[HSE06 on r2SCAN geometries] non-crystalline In-Ga oxide of metal composition In:Ga = 1:5, O atom (bonded to 1 In and 2 Ga; 3.09 Å from the defect) at interstitial H (charge -1; as a hydroxyl; nearest metals Ga at 2.5 Å, Ga at 2.5 Å, Ga at 2.7 Å, Ga at 3.0 Å and Ga at 3.1 Å) (remark: such values missed their lab check; a learned potential made the glass; metals trap two of the electrons, and in HSE06 such forms are almost never as stable as charge +1; includes a lasting rearrangement of the glass): electric quadrupole coupling constant C_Q of the O-17 nucleus = 5.04 MHz
[r2SCAN+rVV10] MoCl5 adsorbed on amorphous Si3N4 with 4.3 NH2 and 4.3 NH per nm², coverage 0.86 per nm², intact (remark: one small patch, and a learned potential made the glass; the surface is metastable, as it has a lower form): surface deformation energy = 0.67 eV, energy cost of distorting the adsorbate from its free geometry to its adsorbed geometry = 0.77 eV, interaction energy between the distorted adsorbate and distorted surface = -3.05 eV, nonlocal vdW term of the adsorption energy = -0.55 eV, ΔZPE of adsorption = 0.02 eV, highest-frequency harmonic mode of the adsorbate = 383 cm⁻¹
[B2GP-PLYP-D3(BJ)//ωB97X-D3(BJ)] gas-phase dissociative attachment (e + CF2BrCF2Br → Br + CF2BrCF2⁻, anion made up of weakly associated fragments), parent molecule: 1,2-dibromotetrafluoroethane (remark: not checked against measurements): thermodynamic threshold energy at 0 K = -0.02 eV
[transition-state theory with Eckart tunneling on ωB97M-V//ωB97X-D3(BJ)] reaction of SiF4 with N2H4 to form SiF3NHNH2 and HF in the gas phase (remark: this method missed its lab check on rates): log₁₀ reaction probability per collision (100 °C, high-pressure limit) = -18.4, log₁₀ reaction probability per collision (200 °C, high-pressure limit) = -15.5, log₁₀ reaction probability per collision (300 °C, high-pressure limit) = -13.5, log₁₀ reaction probability per collision (400 °C, high-pressure limit) = -12.1
[r2SCAN on rescaled RPBE geometries] Co (space group Fm-3m), H trapped at a vacancy, ferromagnetic phase, 5 Co in the first coordination shell of H (remark: this functional tends to overestimate metals' moments): interstitial H–vacancy binding energy without zero-point correction (positive = attractive) = 0.34 eV, H–vacancy binding energy (relative to interstitial H, positive for attraction, including RPBE zero-point energy) = 0.37 eV
[HSE] hafnon (HfSiO4), N-for-O substitution (NO), charge +3, spin 1, about C1 symmetry, nucleus: Si with 4 O at 1.58 to 1.77 Å, 2.4 Å from the atom with the most spin (remark: this charge is never the stable one; a lower, rearranged state exists; the isotropic part lacks core polarization): ²⁹Si A-tensor principal component of least magnitude = -18.2 MHz, ²⁹Si hyperfine parameter A_2 (principal values ordered by magnitude) = -18.5 MHz, largest-magnitude principal value of the ²⁹Si hyperfine tensor = -25.3 MHz
[DD-RSH-CAM] HfZrO4 (space group P21), Na on Hf's site, an ordered alloy (remark: this charge state isn't settled): shortest Na–O separation, defect charge -1 = 2.06 Å, Δr(Na) from the lattice site, q = -1 = 0.24 Å, shortest Na–O separation, defect charge -3 = 2.19 Å, Δr(Na) from the lattice site, q = -3 = 0.06 Å
[HSE06 on r2SCAN geometries] amorphous oxide with a metal composition of In:Ga:Zn = 3:1:1, In atom (neighbours O at 2.04, 2.11, 2.12, 2.13 and 2.46 Å; nearest metal In at 3.33 Å; 2.45 Å from the defect) at an O vacancy (charge +1; the missing O was bonded to 2 In, 1 Ga and 1 Zn; nearest metals Ga at 1.9 Å, In at 2.4 Å, In at 2.5 Å, Zn at 2.5 Å and In at 3.6 Å) (remark: a learned potential made the glass; it may ionize in a larger cell; this form is never the stable one in HSE06): s contribution to the local spin moment in the PAW sphere = 0.007 electrons, p-electron spin moment of the atom within its PAW sphere = 0.001 electrons, n_d↑ − n_d↓ in the atom's PAW sphere = 0.000 electrons
[GGA-PBEsol] rutile TiO2 with 1 Ti replaced by Ba and 2 O by F in a supercell of 8 formula units, lowest-energy config. found, zero-stress cell, s.g. Imm2, ideal-rutile axes a ≤ b, monodomain, const. strain, 0 K (remark: the same calculation in r2SCAN+rVV10 missed its lab check; the rutile cell is partly reconstructed; undoped rutile TiO2 comes out much too soft): smallest eigenvalue of the static dielectric tensor = 13.6, middle eigenvalue of the static dielectric tensor = 31.0, maximum principal static relative permittivity = 54.4
[HSE06 on r2SCAN geometries] amorphous In-Ga-Zn oxide (In:Ga:Zn = 2:1:3), In atom (bonded to 6 O; 3.39 Å from the defect) at interstitial H (charge -1; as H on metal; nearest metals Zn at 1.6 Å, Zn at 1.7 Å, In at 2.9 Å, In at 3.1 Å and Zn at 3.3 Å) (remark: such values missed their lab check, which had only other elements; a learned potential made the glass; usually not the lowest form at this charge): C_Q(¹¹⁵In) = 98 MHz
[r²SCAN] amorphous oxide with a metal composition of In:Ga:Zn = 10:1:1, hydroxyl's O at interstitial H (charge -1; with two electrons trapped on metals) (remark: such values missed their lab check; a learned potential made the glass; most sites may ionize in a larger cell; some sites aren't minima in HSE06; most sites include a lasting rearrangement of the glass; most sites are probably less stable than at charge +1): absolute value of C_Q(¹⁷O), averaged over 17 sites = 5.86 MHz, smallest absolute ¹⁷O quadrupole coupling constant C_Q among 17 sites = 4.74 MHz, upper end of the range of ¹⁷O C_Q magnitudes across 17 sites = 7.09 MHz, 1σ dispersion in the magnitude of C_Q (e²qQ/h) for ¹⁷O over 17 sites = 0.72 MHz, size of the quadrupole coupling C_Q of ¹⁷O (mean over the 4 sites where it's bonded to 2 In) = 6.08 MHz, 3-site mean of the magnitude of C_Q = eQV_zz/h for O-17 bound to 2 In and 1 Zn = 5.56 MHz
[rev-vdW-DF2] gaseous Mo2Cl10 in the saturated vapor over solid Mo2Cl10, molecular crystal, space group Pnma, 4 formula units per primitive cell (remark: this method missed its lab check on differences between like compounds; melting and decomposition are ignored; the crystal's vibrations may need more k-points; the crystal's electronic state is unsure; this functional's sublimation energies depend on the pseudopotentials): mol. frac. at temp. where VP is 1 Torr = 1.9e-05